First-principles data

We ran SevenNet-l3i5 (machine-learned potential) on RuGeO4 [Cmmm] and found that its bulk modulus is 224 GPa.
We ran MACE-MPA-0 (machine-learned potential) on CuInW2O8 [P2] and found that its bulk modulus is 113 GPa.
When Te [Pm-3m] is calculated with PBE+D3(BJ), the bulk modulus is 57 GPa. As measured, Te (P3121) has a bulk modulus of 23.3 GPa (298 K).
We ran DFT-PBEsol on Cd2Zn2S3Se [P3m1] and found that its bulk modulus is 64 GPa.